compound; system; theory; remark; QCC C_Q for In-115 [MHz]; EFG asymmetry parameter η
underdense amorphous InGaZnO₄ of density 5.53 g/cm³; "In atom (with a share of the trapped electrons; neighbours O at 2.09, 2.23, 2.38 and 2.40 Å; nearest metal Zn at 2.65 Å; 1.89 Å from the defect) at an O vacancy (charge 0; the missing O was bonded to 1 In, 1 Ga and 2 Zn; nearest metals In at 1.9 Å, Zn at 2.0 Å, Zn at 2.2 Å, Ga at 2.3 Å and Zn at 3.6 Å)"; r2SCAN meta-GGA; "such values missed their lab check, which had only other elements; a learned potential made the glass"; -350; 0.50